First-principles data

| Compound | Symmetry | Case | Functional | Remark | Result |
|---|---|---|---|---|---|
| RbMoTeO$_6$ | P312 | ε_[0001] = -1%, uniaxial | HSE | - | calculated band gap 0.00 eV |
| Ag$_2$B$_2$SeTe$_3$ | C2 | -1.5% equibiaxial strain in (001) | GGA-PBEsol | - | energy relative to the unstrained cell 3.217 meV/atom; mean in-plane stress, positive in tension -1.593 GPa |
| AgInGa$_2$ | Pmm2 | - | r²SCAN | - | volume 19.4 Å³ per atom |
| tetradymite (Bi$_2$Te$_2$S) | R-3m | +1.2% shear, axes [11-20] and [0001] | rev-vdW-DF2 | - | lowest optical phonon at the zone centre (negative if imaginary) 38.23 cm⁻¹ |
| FrPb2F5 | I4/mmm | - | r²SCAN | without LO-TO splitting | highest zone-center phonon frequency 285 cm⁻¹ |
| InNiSn | P4/nmm | - | GGA-PBEsol | - | density of states within about 0.2 eV of the Fermi level 0.379 states/eV per atom; shear modulus (Hill average) 43.08 GPa; Young's modulus (Hill average) 111.2 GPa; elastic constant C11 144.4 GPa; elastic constant C12 64.39 GPa; elastic constant C13 46.03 GPa |
| Ta$_2$Hf$_3$VC$_3$ | P3m1 | - | GGA-PBEsol | - | volume 14.2 Å³ per atom |
| CsYIn$_2$I$_4$Br$_2$ | P1 | under uniaxial strain of +2% in the [001] direction, other dimensions fixed | LDA | - | energy relative to the unstrained cell 0.684 meV/atom; uniaxial stress, positive in tension 0.248 GPa |
| MnFe$_2$In$_3$ | P4/mmm | - | LDA | - | density of states within about 0.4 eV of the Fermi level 1.213 states/eV per atom; spin polarisation near the Fermi level -57.49 %; largest spin moment on one atom 2.687 μB |
| Ta$_2$O$_3$ | C2/c | - | SCAN+rVV10 | - | volume 11.2 Å³ per atom |
| NaSrP | F-43m | - | GGA-PBEsol | - | formation energy -0.79 eV per atom |
| Ba$_4$Au | Pm-3m | - | WC | - | formation energy -0.28 eV per atom |